The ligand transfer F* + SiCl4 → Cl* + SiFCl3, which hands Cl to a top Si atom (originally bonded to 3 O and 1 F) on α-cristobalite SiO2(101) with 4.9 F per nm² (1.63 nm² cell) was studied in rev-vdW-DF2//r2SCAN+rVV10 (remark: not checked against measurements), where its E<sub>ads</sub> before reaction (negative = bound) equals -0.30 eV, its ΔE<sub>r</sub> from isolated reactants to desorbed products equals 0.00 eV, its energy of reaction from the isolated reactants to the adsorbed products, without desorption equals -0.32 eV and its E<sub>des</sub> of the gaseous product equals 0.32 eV.

The reaction Si-H* + Ru(EtCp)(dmpd) → Si-Ru(EtCp)* + Hdmpd (ligand exchange on a hydrogen-ended surface; dmpd = 2,4-dimethylpentadienyl) on Si(100) (2×1) surface with two H per dimer, one on each dimer atom (1.18 nm² surface cell) was studied in rev-vdW-DF2//r2SCAN+rVV10 (remark: not checked against measurements), where its E<sub>ads</sub> before reaction (negative = bound) equals -0.57 eV, its reaction energy after desorption of the gaseous product, relative to the separated reactants equals 0.92 eV, its E(separated products, best site found) − E(separated reactants) equals 0.85 eV, its energy of reaction from isolated reactants to adsorbed products, before any product desorbs equals -0.57 eV and its product desorption energy equals 1.50 eV.